Calculated properties

HSE06 ΔSCF on r2SCAN+rVV10 geometries gives a surface Ge atom (bonded to H and 2 Ge, and to C of the adsorbate; 0.1 Å above the adsorbate-free surface's top heavy atom) beside reacted CO (inserted into a surface Ge-Si bond) on dimerized (100) surface of Si$_{0.5}$Ge$_{0.5}$ with (2×1) periodicity and one hydrogen atom adsorbed on each dimer atom (coverage 0.82 per nm²) (remark: one random arrangement of the alloy; a 3p hole stands in for the 3d one; other products may be lower) a core-level Ge 3d5/2 binding energy (from the vacuum level of the adsorbate-free surface, calibrated to one measured line) of 33.92 eV and a core-level Ge 3d5/2 binding-energy shift (relative to the substrate's own line) of 0.23 eV.

PBEsol ΔSCF on r2SCAN+rVV10 geometries gives a surface Ge atom (bonded to 3 Ge, and to Si of the adsorbate; 0.3 Å below the adsorbate-free surface's top heavy atom) beside the adsorbed product of the step SiMe3(NMe2) → SiMe3* + NMe2* on bare Ge(100), with buckled dimers (p(2×2)) (coverage 0.78 per nm²) (remark: its lab check passed, but had no case like this; a 3p hole stands in for the 3d one; the product may have lower forms) a core-level Ge 3d5/2 binding energy (from the vacuum level of the adsorbate-free surface, calibrated to one measured line) of 33.75 eV and a core-level Ge 3d5/2 binding-energy shift (relative to the substrate's own line) of -0.08 eV.

PBEsol ΔSCF on r2SCAN+rVV10 geometries predicts that a Ge atom (bonded to 2 O and N) of gaseous bis(1-dimethylamino-2-methyl-2-propoxo)germanium (Ge(dmamp)2) (isolated molecule) (remark: a 3p hole stands in for the 3d one) has a core-level Ge 3d5/2 binding energy (from the vacuum level, calibrated to one measured line) of 34.72 eV and a core-level Ge 3d5/2 binding-energy shift (relative to Ge bonded to 4 H in gaseous GeH4) of -2.13 eV.

r2SCAN ΔSCF on r2SCAN+rVV10 geometries gives a Ge atom (bonded to 4 N) of gaseous tetrakis(dimethylamino)germane (Ge(NMe2)4) (isolated molecule) (remark: a 3p hole stands in for the 3d one) a core-level Ge 3d5/2 binding energy (from the vacuum level, calibrated to one measured line) of 35.85 eV, a core-level Ge 3d5/2 binding-energy shift (relative to Ge bonded to 4 H in gaseous GeH4) of -1.00 eV, an initial-state part of the Ge 3d5/2 shift (relative to Ge bonded to 4 H in gaseous GeH4) of -0.09 eV and a final-state (screening) part of the Ge 3d5/2 shift (relative to Ge bonded to 4 H in gaseous GeH4) of -0.91 eV.

r2SCAN ΔSCF on r2SCAN+rVV10 geometries predicts that a Ge atom (in C3H9GeO3; bonded to 3 O, and to Cu of the surface) of reacted Ge(OMe)4 (split into C3H9GeO3 (on Cu) and CH3O (on Cu)) on pristine Cu(111) (coverage 1.14 per nm²) (remark: its lab check passed, but had no case like this; a 3p hole stands in for the 3d one; other products may be lower) has a core-level Ge 3d5/2 binding energy (from the Fermi level, calibrated to one measured line) of 30.20 eV.